DFT results

tungsten disilicide [I4/mmm, tetragonal], dissolved Sc, rich limits set by the pure elements or spontaneous vacancies, ignoring other compounds | DFT-r2SCAN (remark: this method missed its lab check; may not be converged with the cell's size; this route is in doubt) | activation energy for W-vacancy-mediated diffusion at equilibrium under W-rich conditions, referenced to the most stable site: 10.32 eV | activation energy for W-vacancy-mediated diffusion at equilibrium under Si-rich conditions, referenced to the most stable site: 9.05 eV
tungsten carbide [P6̄m2, hexagonal], dissolved Os, rich limits set by the pure elements or spontaneous vacancies, ignoring other compounds | RPBE on r²SCAN geometries (remark: the same calculation in r2SCAN missed its lab check) | activation energy for W-vacancy-mediated diffusion at equilibrium under W-rich conditions, referenced to the most stable site: 9.85 eV | activation energy for W-vacancy-mediated diffusion at equilibrium under C-rich conditions, referenced to the most stable site: 9.45 eV